Formula & Space group & Case & Theory & Remark & Formation energy from the elements [eV atom⁻¹] \\
\hline
AlV3 & No. 123 & - & RPA@r2SCAN & - & -0.15 \\
Ag3HfNaTe4 & No. 215 & - & r²SCAN & - & -0.59 \\
Ag4Sb & C2/m & - & MS-PBEl & - & 0.00 \\
Ge8MoV3 & No. 71 & - & GGA-PBEsol & - & -0.24 \\
Ba3GaIn2Mg3 & No. 189 & - & AM05 & - & -0.25 \\
NiPd2Sb4 & No. 166 & - & r2SCAN+rVV10 & - & -0.22 \\
Ag2CaGeO4 & No. 23 & - & vdW-DF-cx & doubtful: it includes the strain energy of another functional's geometry & -1.46 \\
MgCd2HgTe4 & P3m1 & P3m1 order with 10% unlike pairs & LDA & - & -0.38 \\
Se4Te2Ti3 & No. 187 & - & rev-vdW-DF2 & - & -0.86 \\
BaPdAuGa & R3m & - & r²SCAN & - & -0.67 \\
Br2ClHTl4 & No. 10 & - & vdW-DF-C09 & - & -0.70 \\
MnPt10 & No. 12 & - & WC & doubtful: it includes the strain energy of another functional's geometry & -0.13 \\
AgK5O2Pt & No. 123 & - & AM05 & - & -0.67 \\
Al2CoTi & No. 123 & - & mBEEF & - & -0.55 \\
Cr3Pd & No. 223 & - & r²SCAN & - & 0.48 \\
CdPbSn2Te4 & No. 25 & - & r²SCAN & - & -0.35 \\